Calculated properties

KMn6O12 (space group I4/m) by HSE06, on the structure from r²SCAN+U, of the electrons alone, at long wavelengths => n 2.466, optical anisotropy Δn 0.409
FePt4 (space group I4/m), (231) surface by r2SCAN meta-GGA => work function Φ 5.15 eV